First-principles data

In8N3As5 (I-4m2), neutral As vacancy (site 1 of 2), 32-atom cell, from the pure elements
functional: AM05
remark: doubtful: it includes the strain energy of another functional's geometry
formation energy: 1.17 eV

HfZr6N7 (C2/m), neutral nitrogen-site vacancy (site 4 of 4), 28-site supercell
functional: r²SCAN
density of states within about 0.4 eV of the Fermi level: 0.324 states/eV per atom

LiBaSr3Bi3O12 (R-3m)
functional: HSE
electron effective mass: 0.35 m_e

Li2Sn2Se3 (P-1), Na substituting for Li, 1 in 10
functional: r²SCAN
remark: doubtful: the cells may differ in a second way, such as a distortion that only some of them made, so their differences needn't come from the stated change
substitution energy: 0.41 eV

RhGa4 (001) surface (P-421c), 9.7 Å thick film
functional: GGA-PBEsol
work function: 4.42 eV

Y2CuSe (R-3m), zirconium substituting for yttrium, 1 out of 14
functional: SOGGA
density of states within about 0.4 eV of the Fermi level: 0.696 states/eV per atom

ordered Mg0.75Cd0.25S0.5Se0.5 (Cmm2), neutral selenium-on-sulfur antisite, relative to the pure elements, supercell of 32 atoms
functional: LDA
formation energy: 0.51 eV

titanium trisulfide, neutral sulfur-on-titanium antisite in a sheet, 32-site supercell
functional: HSE12s
calculated gap between filled and empty levels: 0.431 eV

MgInVCl6 (P312)
functional: PET-OMat-S (machine-learned potential)
formation energy: -1.54 eV/atom

BiSeO3Cl (P212121), neutral Se vacancy, 24-atom cell
functional: DD-r2SCANH
calculated widest gap near the Fermi level: 4.396 eV
calculated gap between filled and empty levels: 4.396 eV
net spin moment of the cell: 2 μB
largest spin moment on one atom: 0.921 μB

NbNi2Si2 (I4/mmm)
functional: PET-OMat-S (machine-learned potential)
volume: 13.0 Å³/atom

La6Te3SeS2 (010) surface (C2/m), 19.3 Å thick film
functional: vdW-DF
remark: doubtful: it includes the strain energy of another functional's geometry
surface energy: 0.95 J/m2